Within r2SCAN+U, Li2NiAlO4 (space group P2/m, monoclinic) is found to have a maximum atomic magnetic moment μ_max of 1.66 Bohr magnetons, a magnetisation μ0M of 0.00 T and an energy advantage of parallel spin alignment over the best alternative arrangement of -2 meV per magnetic atom.